Simulation summary

With PBE+D3, we obtain for rutile SnO<sub>2</sub> [#136] (-2% uniaxial strain along [100]) an average electron effective mass of 0.17 m0. As measured, unstrained SnO2 (P42/mnm) has an electron mass of 0.3 m_e (density-of-states). Calculations on Li<sub>2</sub>TaNbO<sub>6</sub> [#148] (+2% biaxial strain in the (0001) plane) with LAK yield an average electron effective mass of 0.66 m0. With PW91, we obtain for Cs<sub>2</sub>MoLiF<sub>6</sub> [#225] (remark: doubtful) an average electron effective mass of 7.37 m0. Calculations on rhombohedral perovskite BiAlO<sub>3</sub> (+2.4% uniaxial strain along [0001]) with PW91 yield an average electron effective mass of 0.41 m0.